Formula, Space group, Method, Result
La-Au-In-Ga compound LaAu2InGa, "P4/nmm, #129", r2SCAN meta-GGA, quadrupole coupling size (In) 2.86 MHz; highest NQR line (In) 0.476 MHz
La-Co-Zn compound LaCo2Zn9, "I4_1/amd, #141", r2SCAN meta-GGA, quadrupole coupling size (Co) 58.7 MHz; highest NQR line (Co) 12.3 MHz
calcium iridium boride (CaIr3B2), "P6/mmm, #191", r2SCAN meta-GGA, quadrupole coupling size (Ir) 138 MHz; highest NQR line (Ir) 71.0 MHz; field gradient Vzz (B) 0.18 ×10²¹ V/m²; quadrupole coupling size (B) 0.173 MHz; highest NQR line (B) 0.086 MHz
Eu-Pa-Ir compound EuPaIr2, "Pmmn, #59", r2SCAN meta-GGA, quadrupole coupling size (Ir) 801 MHz; highest NQR line (Ir) 401 MHz
Co2NiPd8, C2/m, r2SCAN meta-GGA, quadrupole coupling size (Ni) 9.76 MHz; highest NQR line (Ni) 4.93 MHz
Mn-Ni-Ir-Al compound Mn4NiIrAl2, "P-4m2, #115", r2SCAN meta-GGA, quadrupole coupling size (Ir) 76.3 MHz; highest NQR line (Ir) 38.1 MHz
ScIrGa2, P21/m, r2SCAN meta-GGA, quadrupole coupling size (Ir) 257 MHz; highest NQR line (Ir) 130 MHz
Ca-La-Pt compound Ca2LaPt, "Pnma, #62", r2SCAN meta-GGA, quadrupole coupling size (La) 31.5 MHz; highest NQR line (La) 6.48 MHz; field gradient Vzz (Pt) -22.5 ×10²¹ V/m²; field gradient's asymmetry (Pt) 0.84
C14H26AuF6N10Ni2O4P, P-1, r2SCAN+rVV10, quadrupole coupling size (Au) 706 MHz; highest NQR line (Au) 353 MHz
cesium mercury uranium bromide (Cs2Hg2UBr6), "C2/m, #12", r2SCAN+rVV10, quadrupole coupling size (Hg) 75.8 MHz; highest NQR line (Hg) 37.9 MHz
calcium iridium aluminum germanide (Ca3IrAl3Ge2), "P-62m, #189", r2SCAN meta-GGA, quadrupole coupling size (Ir) 304 MHz; highest NQR line (Ir) 152 MHz
Rb6OCl3, "R-3c, #167", r2SCAN+rVV10, quadrupole coupling size (O) 0.181 MHz; highest NQR line (O) 0.054 MHz; field gradient Vzz (Cl) -0.59 ×10²¹ V/m²; field gradient's asymmetry (Cl) 0.28; quadrupole coupling size (Cl) 1.16 MHz; highest NQR line (Cl) 0.586 MHz